DFT results

TiGe3As4O2 (space group P1) was studied in PBE, where its ρ_calc equals 4.324 g/cm³, its ⟨dNN⟩ equals 2.086 angstrom, its unit cell dimension a equals 6.296 angstrom, its cell parameter along the b axis equals 6.373 angstrom, its unit-cell parameter c equals 6.377 angstrom and its mean nearest-neighbor distance dNN(Ge) equals 1.859 angstrom.

AlInB6N4P4 (space group Pm) was studied in r2SCAN+D3(BJ), where its ρ_calc equals 3.022 g/cm³, its ⟨dNN⟩ equals 1.710 angstrom, its unit cell dimension a equals 5.416 angstrom, its cell parameter along the b axis equals 3.026 angstrom, its unit-cell parameter c equals 13.06 angstrom and its cell angle beta (conventional cell) equals 97.27 °.